Simulation summary

## Ta16S33 (space group R3m)
r2SCAN+rVV10 results
calculated density: 6.57 g/cc
energy relative to the most stable decomposition products: 43 meV/atom
atomization energy per atom: 5.94 eV/atom
N(EF): 0.35 per eV per atom

## BaSc2Hf4Se12 (space group P-31m)
r2SCAN+rVV10 results
B0: 36 GPa

## Ta2BS2(0001) surface (space group R-3m, rhombohedral)
r2SCAN+rVV10 results
workfunction: 5.8 eV

## Y11MnGa20O48 (space group C2, monoclinic)
r2SCANh results
theoretical smallest valence-to-conduction band separation at the same k-point: 2.73 eV
calculated density: 5.78 g/cc
energy relative to the most stable decomposition products: 24 meV/atom

## NaSrSb (space group P-62m, hexagonal)
r2SCAN+rVV10 results
formation energy from the elements: -1.0 eV/atom

## Hf4Ir2Pd2Sn2SbAs(01-18) surface (space group R3m, rhombohedral)
r2SCAN meta-GGA results
remark: may be polar
specific surface energy: 1.9 J/m^2

## Mg3Pt3Au2B(001) surface (space group C2/m, monoclinic)
r2SCAN meta-GGA results
specific surface energy: 0.9 J/m^2

## NbMoInB2 (space group Immm)
r2SCAN+rVV10 results
Wulff-averaged surface energy: 0.86 J/m^2
Wulff area fraction of the main facet family: 75 %
particle flatness (Wulff model): 5.72
elongation of the Wulff polyhedron: 1.08
degree of sphericity of the equilibrium crystal habit: 0.57
E_f of a 5 nm nanoparticle: -0.380 eV/atom

## Hf3Sn2B3 (space group P-6m2, hexagonal)
r2SCAN meta-GGA results
formation energy from the elements: -0.7 eV/atom

## MgMoO4(100) surface (space group P-1, triclinic)
r2SCAN meta-GGA results
specific surface energy: 0.4 J/m^2

## La2YThN4 (space group R-3m, rhombohedral)
r2SCAN meta-GGA results
shear modulus: 81 GPa
Young's modulus: 206 GPa

## La5RhSb4 (space group P4/nmm)
r2SCAN+rVV10 results
formation energy from the elements: -1.2 eV/atom

## KMg2Al2SbTe4 (space group C2, monoclinic)
r2SCAN+rVV10 results
volume: 34 A^3/atom

## Ca8PbSn3O16 (space group P2/m, monoclinic)
r2SCAN meta-GGA results
volume: 13 A^3/atom

## BaSc4Zr2GeC4 (space group P2_1/m, monoclinic)
r2SCAN meta-GGA results
volume: 21 A^3/atom

## Nd3Cu3Sb4 (space group R3m, rhombohedral)
r2SCAN+rVV10 results
formation energy from the elements: -0.8 eV/atom

## MgCd2BeS4 (space group C2221)
HSE06 hybrid DFT results
theoretical energy gap: 3.3 eV

## CsHf8N10 (space group R3m)
r2SCAN+rVV10 results
elongation of the Wulff polyhedron: 1
particle flatness (Wulff model): 4.6
Wulff area fraction of the main facet family: 72 %
Wulff-averaged surface energy: 0.87 J/m^2
E_f of a 5 nm nanoparticle: -1.673 eV/atom
degree of sphericity of the equilibrium crystal habit: 0.62

## AgBi2Te4 (space group R-3m, rhombohedral)
r2SCAN+rVV10 results
formation energy from the elements: -0.2 eV/atom

## WGe2(110) surface (space group I4/mmm, tetragonal)
r2SCAN meta-GGA results
workfunction: 4.3 eV

## CdZnSeS (space group P222_1, orthorhombic)
r2SCAN meta-GGA results
hole effective mass in the heaviest direction: 0.82 m₀
energy separation between the highest and second-highest valence bands at the VBM k-point: 0.06 eV
closest approach in energy of the top valence band to the next lower band around the VBM: 0.00 eV
abs(Ev↑ − Ev↓): 0.00 eV

## In4PbBi3(111) surface (space group I4/mcm, tetragonal)
r2SCAN+rVV10 results
specific surface energy: 0.5 J/m^2

## MgAl4N4 (space group R-3m, rhombohedral), v_N^{0}
r2SCAN meta-GGA results
change in net spin moment caused by a single vacancy: 0.00 μ_B

## Y16CdSi11 (space group P-4, tetragonal)
r2SCAN meta-GGA results
calculated density: 4.45 g/cc
energy relative to the most stable decomposition products: 37 meV/atom
atomization energy per atom: 4.99 eV/atom
N(EF): 0.27 per eV per atom